TiHfYKO<sub>6</sub> in F-43m, #216, pressurized to 2 GPa
functional: PBE0
computed minimum direct band gap: 4.543 eV